Relaxed structures from a DFT study of interstitial F at the 90° Shockley partial in Ge (Fd-3m)

They can include metastable forms and reference structures, such as a clean host or a free molecule. Learned potentials proposed many of the starting structures, and made any amorphous part.

The host after the guest has left (Ge576), relaxed in r2SCAN:
576
Lattice="19.6666 -19.7399 -0.006 21.9507 19.7399 -0.0039 0 0 16.0607" pbc="T T T"
Ge 17.197 -13.56 0.037
Ge 24.116 -13.564 0.039
Ge 19.506 -12.747 0.032
Ge 26.383 -12.693 0.032
Ge 19.46 -10.289 -0.006
Ge 12.491 -10.238 0.025
Ge 7.805 -6.946 0.048
Ge 10.136 -6.039 0.045
Ge 33.112 -2.908 0.034
Ge 32.253 3.673 0.028
Ge 32.166 6.148 0.023
Ge 34.478 7.017 0.032
Ge 29.764 10.29 0.023
Ge 15.83 12.715 0.018
Ge 22.716 12.74 0.027
Ge 18.101 13.575 0.025
Ge 25.028 13.56 0.038
Ge 21.949 -16.86 0.089
Ge 17.305 -16.021 0.072
Ge 10.123 -3.517 0.069
Ge 5.279 -2.873 0.105
Ge 26.889 -0.629 0.146
Ge 36.95 2.887 0.075
Ge 9.051 3.027 0.116
Ge 4.552 3.723 0.095
Ge 18.002 16.028 0.065
Ge 24.924 16.023 0.079
Ge 20.275 16.865 0.079
Ge 32.852 -0.439 0.189
Ge 39.635 -0.412 0.167
Ge 2.593 0.418 0.185
Ge 37.281 0.425 0.208
Ge 4.947 -0.413 0.259
Ge 9.496 0.649 0.547
Ge 29.165 -0.655 1.283
Ge 11.87 0.67 1.501
Ge 29.735 -3.003 1.822
Ge 16.45 -0.411 1.778
Ge 18.811 0.414 1.85
Ge 29.779 -10.224 1.942
Ge 32.073 -7.066 1.916
Ge 27.502 -3.886 1.934
Ge 20.743 -3.716 1.93
Ge 13.73 -3.626 1.904
Ge 16.131 -2.861 1.905
Ge 23.064 -2.886 1.932
Ge 23.276 -0.427 1.904
Ge 25.586 0.391 1.921
Ge 26.09 2.823 1.912
Ge 19.109 2.866 1.904
Ge 12.319 3.051 1.87
Ge 28.536 3.576 1.855
Ge 21.446 3.702 1.919
Ge 14.63 3.762 1.887
Ge 28.574 6.082 1.932
Ge 14.686 6.203 1.924
Ge 16.987 7.005 1.948
Ge 10.13 7.102 1.942
Ge 12.43 10.255 1.937
Ge 20.667 -13.576 2.047
Ge 22.958 -12.754 2.042
Ge 16.015 -12.74 2.042
Ge 15.979 -10.268 2.008
Ge 22.905 -10.306 2.002
Ge 18.305 -9.459 1.999
Ge 25.192 -9.477 1.995
Ge 11.299 -9.417 2.036
Ge 18.326 -6.995 1.962
Ge 25.185 -7.046 1.966
Ge 11.308 -6.909 2.042
Ge 27.485 -6.289 1.955
Ge 20.651 -6.177 1.959
Ge 34.333 -6.193 2.001
Ge 13.667 -6.111 1.96
Ge 34.257 -3.746 2.029
Ge 21.555 6.166 1.953
Ge 30.927 6.922 2.022
Ge 23.889 6.986 1.963
Ge 30.929 9.431 2.032
Ge 17.002 9.452 1.979
Ge 23.917 9.453 1.996
Ge 19.295 10.288 1.992
Ge 26.247 10.271 2.003
Ge 19.253 12.744 2.026
Ge 26.219 12.746 2.04
Ge 21.549 13.567 2.039
Ge 18.49 -16.854 2.089
Ge 20.78 -16.029 2.088
Ge 13.693 -13.57 2.054
Ge 6.592 -6.148 2.06
Ge 6.512 -3.673 2.099
Ge 36.503 -2.876 2.067
Ge 8.83 -2.77 2.116
Ge 33.412 2.829 2.088
Ge 5.7 2.891 2.114
Ge 35.733 3.697 2.081
Ge 7.922 3.821 2.112
Ge 7.86 6.253 2.052
Ge 21.439 16.024 2.079
Ge 23.732 16.851 2.094
Ge 1.479 -0.424 2.185
Ge 36.092 -0.43 2.206
Ge 40.748 0.424 2.167
Ge 6.059 0.439 2.29
Ge 33.677 0.363 2.331
Ge 8.44 -0.327 2.483
Ge 12.937 -0.309 3.584
Ge 28.979 0.332 3.576
Ge 30.89 -3.859 3.844
Ge 15.333 0.43 3.763
Ge 30.916 -6.278 3.894
Ge 17.266 -3.702 3.925
Ge 24.172 -3.719 3.942
Ge 19.62 -2.882 3.934
Ge 26.476 -2.9 3.913
Ge 12.562 -2.759 3.904
Ge 19.883 -0.424 3.888
Ge 26.664 -0.433 3.921
Ge 22.215 0.423 3.919
Ge 29.611 2.745 3.9
Ge 15.68 2.877 3.887
Ge 22.572 2.873 3.927
Ge 17.999 3.699 3.915
Ge 24.946 3.689 3.925
Ge 11.273 3.935 3.903
Ge 11.273 6.336 3.938
Ge 13.585 7.048 3.935
Ge 13.579 9.47 3.945
Ge 19.506 -12.746 4.049
Ge 12.458 -10.285 4.042
Ge 19.462 -10.285 4.012
Ge 26.341 -10.27 4.005
Ge 14.797 -9.452 4.011
Ge 21.77 -9.463 4.005
Ge 28.636 -9.467 3.964
Ge 28.625 -7.056 3.957
Ge 14.821 -6.967 3.974
Ge 21.786 -7.005 3.973
Ge 17.172 -6.17 3.965
Ge 24.09 -6.174 3.967
Ge 32.076 6.042 4.048
Ge 18.101 6.159 3.95
Ge 25.046 6.158 3.965
Ge 27.405 6.947 3.953
Ge 20.413 6.992 3.964
Ge 27.427 9.438 4
Ge 20.44 9.454 3.995
Ge 15.866 10.291 3.981
Ge 22.753 10.276 4.007
Ge 29.761 10.288 4.038
Ge 15.82 12.732 4.01
Ge 22.716 12.739 4.041
Ge 18.098 13.575 4.034
Ge 21.948 -16.864 4.103
Ge 17.303 -16.023 4.09
Ge 17.196 -13.562 4.055
Ge 24.114 -13.57 4.056
Ge 26.38 -12.702 4.05
Ge 7.804 -6.947 4.063
Ge 10.135 -6.04 4.061
Ge 10.123 -3.518 4.085
Ge 33.129 -2.984 4.063
Ge 5.28 -2.874 4.119
Ge 36.947 2.883 4.095
Ge 9.055 3.027 4.131
Ge 32.076 3.515 4.058
Ge 4.551 3.719 4.111
Ge 34.413 6.949 4.051
Ge 25.029 13.56 4.052
Ge 17.991 16.028 4.074
Ge 24.925 16.022 4.093
Ge 20.265 16.862 4.089
Ge 39.6 -0.418 4.159
Ge 2.594 0.415 4.199
Ge 37.229 0.415 4.194
Ge 4.949 -0.414 4.273
Ge 32.636 -0.607 4.436
Ge 9.503 0.649 4.563
Ge 30.259 -0.658 5.393
Ge 11.877 0.671 5.519
Ge 16.435 -0.411 5.808
Ge 32.069 -7.058 5.917
Ge 27.559 -3.76 5.915
Ge 20.75 -3.712 5.946
Ge 13.725 -3.629 5.923
Ge 29.864 -3.031 5.863
Ge 16.124 -2.862 5.926
Ge 23.076 -2.874 5.947
Ge 23.319 -0.417 5.927
Ge 18.787 0.417 5.889
Ge 25.646 0.423 5.939
Ge 19.106 2.868 5.925
Ge 26.062 2.863 5.949
Ge 12.321 3.052 5.887
Ge 28.469 3.636 5.921
Ge 21.444 3.705 5.941
Ge 14.634 3.763 5.905
Ge 14.687 6.204 5.94
Ge 12.428 10.26 5.944
Ge 15.974 -10.275 6.022
Ge 22.919 -10.287 6.016
Ge 29.783 -10.237 5.964
Ge 18.302 -9.46 6.014
Ge 25.209 -9.447 6.007
Ge 18.326 -6.995 5.978
Ge 25.219 -7.004 5.973
Ge 20.652 -6.173 5.976
Ge 27.517 -6.198 5.95
Ge 34.346 -6.228 6.023
Ge 13.662 -6.115 5.977
Ge 28.548 6.119 5.973
Ge 21.554 6.167 5.97
Ge 30.908 6.918 6.045
Ge 16.989 7.007 5.96
Ge 23.888 6.986 5.979
Ge 10.133 7.092 5.962
Ge 30.924 9.428 6.048
Ge 17.001 9.456 5.985
Ge 23.917 9.452 6.01
Ge 19.297 10.285 6.006
Ge 26.248 10.266 6.015
Ge 19.251 12.742 6.038
Ge 18.493 -16.853 6.101
Ge 20.784 -16.026 6.101
Ge 13.679 -13.586 6.066
Ge 20.673 -13.57 6.061
Ge 16.004 -12.748 6.054
Ge 22.965 -12.741 6.056
Ge 11.292 -9.423 6.051
Ge 11.305 -6.913 6.057
Ge 6.592 -6.149 6.075
Ge 34.273 -3.796 6.059
Ge 6.512 -3.675 6.113
Ge 36.505 -2.883 6.083
Ge 8.83 -2.77 6.13
Ge 33.386 2.783 6.092
Ge 5.702 2.889 6.128
Ge 35.709 3.68 6.086
Ge 7.923 3.819 6.127
Ge 7.862 6.249 6.068
Ge 26.22 12.742 6.052
Ge 21.548 13.564 6.053
Ge 21.437 16.022 6.09
Ge 23.73 16.848 6.105
Ge 1.468 -0.427 6.19
Ge 36.132 -0.432 6.236
Ge 40.73 0.42 6.161
Ge 6.065 0.438 6.302
Ge 33.739 0.332 6.382
Ge 8.443 -0.327 6.495
Ge 29.259 0.322 7.544
Ge 12.935 -0.309 7.608
Ge 26.868 -0.427 7.847
Ge 15.333 0.432 7.794
Ge 30.939 -6.312 7.929
Ge 30.941 -3.91 7.887
Ge 17.273 -3.699 7.941
Ge 24.208 -3.698 7.947
Ge 26.526 -2.874 7.923
Ge 12.559 -2.759 7.921
Ge 19.906 -0.42 7.908
Ge 22.249 0.426 7.941
Ge 29.656 2.765 7.904
Ge 15.682 2.879 7.908
Ge 18.004 3.702 7.939
Ge 11.271 3.932 7.92
Ge 13.582 7.052 7.948
Ge 19.469 -10.279 8.024
Ge 26.345 -10.262 8.017
Ge 21.779 -9.453 8.018
Ge 14.8 -9.449 8.025
Ge 28.633 -9.448 7.969
Ge 14.824 -6.964 7.989
Ge 21.803 -6.993 7.984
Ge 28.628 -7.029 7.956
Ge 17.175 -6.166 7.98
Ge 24.112 -6.156 7.977
Ge 19.629 -2.877 7.95
Ge 22.569 2.878 7.954
Ge 24.93 3.706 7.963
Ge 18.102 6.164 7.969
Ge 25.037 6.17 7.992
Ge 11.273 6.332 7.957
Ge 20.418 6.989 7.986
Ge 27.39 6.972 7.988
Ge 13.577 9.475 7.958
Ge 20.441 9.45 8.012
Ge 27.42 9.454 8.025
Ge 15.871 10.273 7.999
Ge 22.757 10.268 8.027
Ge 15.832 12.706 8.03
Ge 18.102 13.57 8.049
Ge 21.954 -16.861 8.114
Ge 17.303 -16.021 8.098
Ge 17.197 -13.56 8.065
Ge 24.118 -13.565 8.069
Ge 19.508 -12.74 8.061
Ge 26.383 -12.695 8.063
Ge 12.461 -10.281 8.057
Ge 7.803 -6.946 8.078
Ge 10.133 -6.04 8.076
Ge 10.121 -3.518 8.101
Ge 33.167 -3.015 8.095
Ge 5.279 -2.876 8.132
Ge 36.947 2.879 8.101
Ge 9.052 3.027 8.147
Ge 32.099 3.528 8.068
Ge 4.555 3.723 8.123
Ge 32.087 6.05 8.06
Ge 34.419 6.955 8.065
Ge 29.759 10.29 8.054
Ge 22.716 12.733 8.057
Ge 25.03 13.552 8.067
Ge 17.999 16.024 8.087
Ge 24.924 16.016 8.106
Ge 20.272 16.861 8.102
Ge 39.627 -0.416 8.177
Ge 2.6 0.417 8.197
Ge 37.268 0.415 8.216
Ge 4.951 -0.415 8.279
Ge 32.722 -0.634 8.485
Ge 9.494 0.649 8.579
Ge 30.356 -0.65 9.474
Ge 11.864 0.67 9.535
Ge 16.459 -0.411 9.83
Ge 27.592 -3.749 9.93
Ge 13.729 -3.626 9.937
Ge 29.902 -3.026 9.876
Ge 16.13 -2.859 9.941
Ge 23.424 -0.412 9.919
Ge 18.827 0.415 9.919
Ge 25.793 0.416 9.904
Ge 19.117 2.869 9.949
Ge 12.318 3.05 9.903
Ge 28.499 3.641 9.927
Ge 14.628 3.769 9.919
Ge 15.982 -10.268 10.035
Ge 22.926 -10.279 10.029
Ge 29.779 -10.223 9.975
Ge 18.31 -9.453 10.027
Ge 25.216 -9.437 10.02
Ge 32.082 -7.075 9.952
Ge 18.338 -6.988 9.991
Ge 25.232 -6.993 9.986
Ge 20.667 -6.164 9.987
Ge 27.531 -6.187 9.963
Ge 34.362 -6.25 10.041
Ge 13.665 -6.111 9.991
Ge 20.774 -3.701 9.956
Ge 23.108 -2.862 9.954
Ge 26.099 2.866 9.958
Ge 21.458 3.698 9.976
Ge 28.562 6.123 9.985
Ge 14.684 6.211 9.955
Ge 21.558 6.162 9.996
Ge 16.986 7.009 9.979
Ge 23.894 6.975 10.016
Ge 10.129 7.102 9.974
Ge 23.918 9.446 10.038
Ge 17.001 9.455 10.009
Ge 12.432 10.249 9.97
Ge 19.296 10.285 10.021
Ge 26.248 10.265 10.045
Ge 18.505 -16.848 10.108
Ge 20.792 -16.019 10.112
Ge 13.689 -13.579 10.078
Ge 20.68 -13.563 10.073
Ge 16.013 -12.741 10.067
Ge 22.971 -12.734 10.069
Ge 11.297 -9.417 10.065
Ge 11.307 -6.909 10.071
Ge 6.589 -6.148 10.091
Ge 34.309 -3.825 10.082
Ge 6.508 -3.673 10.129
Ge 36.529 -2.887 10.102
Ge 8.827 -2.77 10.146
Ge 33.41 2.785 10.102
Ge 5.699 2.891 10.143
Ge 35.726 3.687 10.097
Ge 7.921 3.821 10.142
Ge 7.86 6.252 10.082
Ge 30.919 6.926 10.057
Ge 30.929 9.435 10.061
Ge 19.254 12.74 10.052
Ge 26.218 12.741 10.075
Ge 21.55 13.564 10.067
Ge 21.441 16.02 10.103
Ge 23.734 16.848 10.118
Ge 1.497 -0.424 10.195
Ge 40.779 0.429 10.162
Ge 36.187 -0.43 10.254
Ge 6.053 0.438 10.318
Ge 33.812 0.338 10.403
Ge 8.433 -0.327 10.512
Ge 12.929 -0.309 11.616
Ge 29.34 0.345 11.593
Ge 15.323 0.434 11.796
Ge 30.953 -3.895 11.914
Ge 26.545 -2.868 11.937
Ge 12.558 -2.758 11.934
Ge 19.983 -0.422 11.928
Ge 26.952 -0.428 11.883
Ge 29.697 2.787 11.914
Ge 15.677 2.881 11.918
Ge 11.269 3.935 11.933
Ge 19.477 -10.271 12.038
Ge 26.346 -10.259 12.032
Ge 14.808 -9.44 12.038
Ge 21.786 -9.447 12.032
Ge 28.634 -9.44 11.986
Ge 14.831 -6.957 12.001
Ge 21.811 -6.987 11.998
Ge 28.631 -7.02 11.976
Ge 30.941 -6.301 11.951
Ge 17.184 -6.161 11.992
Ge 24.121 -6.15 11.991
Ge 17.283 -3.694 11.951
Ge 24.223 -3.691 11.961
Ge 19.644 -2.873 11.959
Ge 22.373 0.405 11.973
Ge 22.61 2.865 11.981
Ge 17.996 3.705 11.95
Ge 24.987 3.659 12.007
Ge 25.062 6.138 12.022
Ge 18.098 6.164 11.984
Ge 11.271 6.336 11.969
Ge 27.416 6.942 12.02
Ge 20.411 6.995 11.999
Ge 13.582 7.052 11.969
Ge 27.43 9.436 12.049
Ge 13.578 9.475 11.985
Ge 20.438 9.456 12.028
Ge 15.871 10.278 12.023
Ge 22.752 10.278 12.042
Ge 21.949 -16.86 12.131
Ge 17.326 -16.009 12.108
Ge 24.116 -13.564 12.084
Ge 17.212 -13.549 12.077
Ge 19.52 -12.732 12.074
Ge 26.382 -12.693 12.078
Ge 12.469 -10.27 12.069
Ge 7.803 -6.944 12.092
Ge 10.134 -6.038 12.09
Ge 10.12 -3.517 12.114
Ge 33.199 -3.034 12.099
Ge 5.278 -2.873 12.15
Ge 36.979 2.892 12.106
Ge 32.133 3.55 12.076
Ge 4.551 3.723 12.14
Ge 32.104 6.067 12.072
Ge 34.434 6.969 12.077
Ge 29.762 10.293 12.069
Ge 15.833 12.713 12.062
Ge 22.714 12.741 12.074
Ge 18.108 13.566 12.066
Ge 25.027 13.561 12.085
Ge 18.009 16.015 12.108
Ge 24.922 16.023 12.123
Ge 20.281 16.859 12.118
Ge 39.691 -0.412 12.171
Ge 2.589 0.417 12.225
Ge 37.37 0.436 12.192
Ge 9.051 3.028 12.162
Ge 4.944 -0.413 12.302
Ge 32.817 -0.648 12.468
Ge 9.493 0.649 12.593
Ge 30.507 -0.633 13.47
Ge 11.865 0.67 13.548
Ge 16.449 -0.409 13.822
Ge 13.731 -3.624 13.948
Ge 29.893 -2.982 13.891
Ge 16.132 -2.858 13.949
Ge 18.81 0.416 13.894
Ge 12.316 3.051 13.916
Ge 14.627 3.764 13.933
Ge 15.99 -10.256 14.049
Ge 22.925 -10.281 14.045
Ge 29.781 -10.224 13.988
Ge 18.316 -9.447 14.04
Ge 25.216 -9.436 14.035
Ge 32.075 -7.055 13.98
Ge 18.341 -6.983 14.004
Ge 25.231 -6.99 14.004
Ge 20.669 -6.164 14.001
Ge 27.531 -6.169 13.981
Ge 13.669 -6.108 14.004
Ge 20.774 -3.7 13.967
Ge 27.576 -3.725 13.967
Ge 23.111 -2.87 13.971
Ge 23.541 -0.431 13.988
Ge 26 0.346 14.05
Ge 26.172 2.82 14.021
Ge 19.112 2.868 13.951
Ge 28.581 3.585 13.984
Ge 21.45 3.704 13.97
Ge 28.595 6.089 14.025
Ge 14.684 6.205 13.971
Ge 21.555 6.166 14.001
Ge 16.985 7.007 13.995
Ge 23.889 6.984 14.015
Ge 10.13 7.101 13.988
Ge 17.001 9.454 14.028
Ge 23.917 9.452 14.044
Ge 12.43 10.263 13.991
Ge 19.295 10.287 14.04
Ge 18.496 -16.848 14.132
Ge 20.787 -16.022 14.132
Ge 13.713 -13.552 14.089
Ge 20.676 -13.565 14.091
Ge 16.031 -12.725 14.079
Ge 22.968 -12.736 14.085
Ge 11.304 -9.41 14.079
Ge 11.31 -6.904 14.084
Ge 34.355 -6.227 14.072
Ge 6.591 -6.148 14.106
Ge 34.286 -3.795 14.126
Ge 6.51 -3.673 14.145
Ge 36.527 -2.891 14.113
Ge 33.469 2.823 14.091
Ge 35.766 3.719 14.1
Ge 7.86 6.253 14.097
Ge 30.94 6.939 14.073
Ge 30.935 9.443 14.074
Ge 26.247 10.271 14.052
Ge 19.253 12.743 14.075
Ge 26.218 12.746 14.086
Ge 21.548 13.569 14.086
Ge 21.441 16.026 14.125
Ge 23.733 16.853 14.139
Ge 8.828 -2.77 14.161
Ge 1.479 -0.422 14.23
Ge 36.32 -0.423 14.207
Ge 40.748 0.426 14.207
Ge 5.699 2.891 14.159
Ge 7.921 3.822 14.157
Ge 6.055 0.44 14.335
Ge 34.024 0.394 14.29
Ge 8.435 -0.327 14.528
Ge 12.934 -0.309 15.629
Ge 30.593 0.406 15.712
Ge 15.332 0.431 15.806
Ge 30.903 -3.844 15.938
Ge 12.562 -2.759 15.948
Ge 19.925 -0.421 15.903
Ge 22.279 0.418 15.918
Ge 29.931 2.813 15.942
Ge 15.679 2.877 15.932
Ge 11.268 3.935 15.948
Ge 26.345 -10.259 16.047
Ge 21.766 -9.474 16.049
Ge 28.636 -9.441 15.996
Ge 21.778 -7.022 16.016
Ge 28.626 -7.022 15.989
Ge 14.838 -6.946 16.017
Ge 30.929 -6.263 15.976
Ge 17.187 -6.155 16.007
Ge 24.08 -6.209 16.013
Ge 24.135 -3.769 15.987
Ge 17.282 -3.692 15.963
Ge 26.433 -3.007 16.003
Ge 19.639 -2.874 15.969
Ge 22.585 2.872 15.972
Ge 17.999 3.701 15.96
Ge 24.954 3.687 15.981
Ge 18.1 6.161 15.997
Ge 25.049 6.157 16.015
Ge 11.271 6.336 15.984
Ge 13.582 7.048 15.982
Ge 20.413 6.993 16.011
Ge 27.404 6.959 16.013
Ge 13.579 9.469 15.995
Ge 20.44 9.455 16.042
Ge 15.869 10.279 16.039
Ge 14.823 -9.422 16.054
Ge 27.428 9.447 16.053
Ge 22.753 10.277 16.054
